DFT results

the Ti10Sn7(11-20) surface [P-31m] (8.1-Å-thick slab) was studied in r2SCAN, where its DOS within ~0.2 eV of E_F equals 1.119 states/eV per atom. the Ti2W(110) surface [I4/mmm] (11.3-Å-thick slab) was studied in v2-sregTM, where its DOS within ~0.2 eV of E_F equals 1.646 states/eV per atom. Within r2SCAN, the Sc4Ru3Si(110) surface [P4/mmm] (9.1-Å-thick slab) is found to have a DOS within ~0.2 eV of E_F of 0.755 states/eV per atom. A film with its surfaces parallel to the (001) planes of Ru2Co3 (roughly 13 Å in thickness, a {110} face of the cubic parent, outermost ruthenium substituted with palladium) was studied in HSE06, where its DOS within ~0.2 eV of E_F equals 0.282 states/eV per atom, its near-E_F spin polarization equals 0.38 % and its highest spin moment of any atom equals 2.303 μ_B. Within r²SCAN+SOC, the HfNbSn(100) surface [I4/mmm] (4.0-Å-thick slab) is found to have a DOS within ~0.2 eV of E_F of 1.277 states/eV per atom. Within PBEsol, iridium monoboride (IrB) [P-6m2] is found to have a DOS within ~0.2 eV of E_F of 0.398 states/eV per atom and an average Fermi velocity of 4.269 10⁵ m/s. the VPtGa(110) surface [I4mm] (9.8-Å-thick slab) was studied in HSEsol, where its DOS within ~0.2 eV of E_F equals 0.482 states/eV per atom. Within LDA, the RhPt3(111) surface [Pm-3m] (4.5-Å-thick slab) (remark: doubtful) is found to have a DOS within ~0.2 eV of E_F of 2.227 states/eV per atom. the Sc2ZrAl5(100) surface [I4/mmm] (10.2-Å-thick slab) was studied in PBEsol, where its DOS within ~0.2 eV of E_F equals 0.589 states/eV per atom. RuCo2Ni [R3m] was studied in r2SCAN, where its DOS within ~0.2 eV of E_F equals 1.089 states/eV per atom, its average Fermi velocity equals 3.059 10⁵ m/s, its near-E_F spin polarization equals -31.65 % and its highest spin moment of any atom equals 2.017 μ_B. BaGa [P6_3/mmc] was studied in BEEF-vdW, where its DOS within ~0.2 eV of E_F equals 1.076 states/eV per atom. LaRhIn [P-62m] was studied in r²SCAN+D3(BJ), where its DOS within ~0.2 eV of E_F equals 0.705 states/eV per atom. Within MGGAC, the (100) surface of PdAuSn6Sb2 [C2] (5.8 Å film) is found to have a DOS within ~0.2 eV of E_F of 0.387 states/eV per atom. Rh4Co [I4/m] was studied in PBEsol, where its DOS within ~0.2 eV of E_F equals 1.353 states/eV per atom, its near-E_F spin polarization equals -3.08 %, its modulus of rigidity (Hill average) equals 154.5 GPa, its Young's modulus (Voigt–Reuss–Hill average) equals 389.4 GPa, its C11 equals 450.1 GPa and its C12 equals 166.7 GPa. Within r²SCAN-L, ScRhCoIn [F-43m] is found to have a DOS within ~0.2 eV of E_F of 0.308 states/eV per atom and an average Fermi velocity of 3.487 10⁵ m/s. Hf2TaSSe5 [Cm] was studied in HSE12s, where its DOS within ~0.2 eV of E_F equals 0.264 states/eV per atom. the ZrNi2Sn(11-20) surface [P6_3/mmc] (10.6-Å-thick slab) was studied in r²SCAN+rVV10, where its DOS within ~0.2 eV of E_F equals 0.663 states/eV per atom. The (101) surface of Hf4CuP [P4/mcc] (4.0 Å film) was studied in r²SCAN+SOC, where its DOS within ~0.2 eV of E_F equals 0.906 states/eV per atom. The (110) surface of Ta8Cr [I4/mmm] (13.8 Å film) was studied in HSE06, where its DOS within ~0.2 eV of E_F equals 1.008 states/eV per atom. the Ti2NbC2N(100) surface [I4mm] (9.2-Å-thick slab) was studied in r2SCAN, where its DOS within ~0.2 eV of E_F equals 0.367 states/eV per atom. The (101) surface of FeNi5 [P4/mmm] (11.9 Å film) was studied in PBEsol, where its DOS within ~0.2 eV of E_F equals 1.334 states/eV per atom, its near-E_F spin polarization equals -73.70 % and its highest spin moment of any atom equals 2.808 μ_B. the PtNi6Zn2(100) surface [C2/m] (3.8-Å-thick slab) was studied in HSE06, where its DOS within ~0.2 eV of E_F equals 0.292 states/eV per atom, its near-E_F spin polarization equals -14.02 % and its highest spin moment of any atom equals 0.976 μ_B. Within LDA, a film with its surfaces parallel to the (111) planes of Mn3Sb (thickness ~9 Å, Fe replacing the outermost Mn atoms) is found to have a DOS within ~0.2 eV of E_F of 0.921 states/eV per atom, a near-E_F spin polarization of 11.79 % and a highest spin moment of any atom of 2.103 μ_B. the Ca5Mg4Al(110) surface [P4/mmm] (8.2-Å-thick slab) was studied in MS0, where its DOS within ~0.2 eV of E_F equals 0.760 states/eV per atom.